{"formula": "bare TiN(100) versus amorphous SiO2 with 4.1 OH per nm²", "case": "initial uptake of dichlorobis(cyclopentadienyl)hafnium with no inhibitor, precursor at 10 Pa", "xc": "transition-state theory on optB88-vdW//r²SCAN+rVV10 (no better than guessing on published processes)", "remark": "r2SCAN+rVV10 missed its lab check on sticking probabilities; first steps on ideal surfaces, not a film's selectivity; one patch of a glass that a learned potential made; the limits are for a further step that takes 1 s or no time; the reference surface relaxed to a lower form; the slab has a lower form; this approach missed its lab check on selectivity; uptake on SiO2 may be too low; uptake on TiN(100) may be too low", "lower limit of log10(uptake rate on TiN(100) / uptake rate on SiO2) at 150 °C": -3.2, "lower limit of log10(uptake rate on TiN(100) / uptake rate on SiO2) at 250 °C": -1.3, "lower limit of log10(uptake rate on TiN(100) / uptake rate on SiO2) at 350 °C": -0.7, "log10(r_TiN(100)/r_SiO2) upper bound (150 °C)": 1.1, "log10(r_TiN(100)/r_SiO2) upper bound (250 °C)": 2.2, "log10(r_TiN(100)/r_SiO2) upper bound (350 °C)": 2.8}